Computed values

unimolecular rate theory on r2SCAN-D4//PBE0-D3(BJ) predicts that gaseous Pt(CH3)3Cp (10 Pa in 100 Pa of N2) (remark: the same calculation in ωB97M-V missed its lab check on main-group rates; faster routes may be missing) has a log10 of the upper limit to the total single-step unimolecular decomposition rate in s⁻¹ at 300 °C of 0.5.